* HgCd2BeTe4 (space group Cmc21): r2SCAN+rVV10 magnetic moment 0.00 μB per atom
* Cu3CoFe8O16 (space group Pmna): r2SCAN meta-GGA volume 10.5 Å³ per atom
* Ca2Al5F19 (space group P-1), spin-paired calculation: r2SCAN meta-GGA volume 11.4 Å³ per atom
* chromium trihydride (space group R-3c): HSE06 hybrid DFT computed band gap 2.75 eV
* Ba11Fe6O8(AsO3)2(AsO4)6 (space group C2): r2SCAN meta-GGA magnetic moment 0.00 μB per atom
* KBa2Nb2MoO9 (space group Cmcm): r2SCAN meta-GGA computed band gap 0.55 eV
* CsMnCdBi2 (space group P42/mmc): r2SCAN meta-GGA magnetic moment 0.80 μB per atom
* CaCuO2 (space group I41/amd): r2SCAN+U density 4.66 g/cm³
* Cr3S4 (space group I41/amd), double counting: fixed, bands: pbesol, kelvin: 300: PBEsol+DMFT at 300 K with a fixed double counting, paramagnetic paramagnet's gap by DMFT 0.0 eV, paramagnet's largest lasting local moment along one axis by DMFT 3.88 μB, largest instantaneous local moment along one axis by DMFT 4.00 μB
* KGd2Cl4 (space group C2/m): r2SCAN meta-GGA density 4.35 g/cm³, energy above competing phases 16 meV/atom, cohesive energy 4.18 eV/atom
* K2Na2VMo3O12 (space group Fmmm), (101) face: r2SCAN meta-GGA (remark: perhaps lowered by a distortion) surface energy 0.65 J/m²
* ReMn2AlC (space group P4/mmm): r2SCAN meta-GGA largest atomic moment 2.81 μB, magnetisation 0.00 T, size of the spin polarisation at Fermi level 0.00 %, lead of parallel spins over the best other order -61 meV per magnetic atom
* CaCoBH (space group P4/nmm): r2SCAN meta-GGA formation energy -0.44 eV per atom
* Mn3PtN antiperovskite: r2SCAN meta-GGA magnetic moment 0.00 μB per atom
* Mn2Ge (space group Fm-3m): r2SCAN meta-GGA magnetic moment 0.00 μB per atom
* BaS2 (space group Pna21): HSEsol magnetic moment 0.00 μB per atom
* Zr2Ge3 (space group C2/c): r2SCAN meta-GGA magnetic moment 0.00 μB per atom
* AlSnTaO6 (space group P21212): r2SCAN+rVV10 magnetic moment 0.00 μB per atom
* Gd2SnO4 (space group Pnma): r2SCAN+rVV10 density 7.03 g/cm³, energy above competing phases 92 meV/atom, cohesive energy 6.41 eV/atom
* SrZnO (space group Cmcm): r2SCAN meta-GGA volume 16.4 Å³ per atom
* Ba3Cr2MnRu3H18 (space group Cc): r2SCAN meta-GGA shear modulus 27 GPa, Young's modulus 69 GPa
* NaMgAlIrO6 (space group C2): r2SCAN+rVV10 energy above competing phases 115 meV/atom
* Ruddlesden–Popper Sr3V2O7 (space group I4/mmm): r2SCAN+U shear modulus 77 GPa, Young's modulus 197 GPa
* calcite-type nickel(II) carbonate: r2SCAN+U magnetic moment 0.00 μB per atom